Calculated properties

- InGaZnO4 in the amorphous state, In atom (bonded to 6 O; 2.76 Å from the defect) at interstitial H (charge -1; as a hydroxyl; nearest metals In at 2.5 Å, Ga at 2.6 Å, Ga at 2.7 Å, In at 2.8 Å and Ga at 2.9 Å): LAK on r²SCAN geometries (remark: such values missed their lab check, which had only other elements; a learned potential made the glass; metals trap two of the electrons, and in HSE06 such forms are almost never as stable as charge +1) QCC C_Q for In-115 -78 MHz